DFT results

crystal & space group & theory & minimum optical phonon frequency ω_min at the Γ point (imaginary modes negative) [cm-1] \\
\hline
HfSSe & P3m1, no. 156 & SevenNet-l3i5+D3(BJ) (machine-learned potential) & 114.3 \\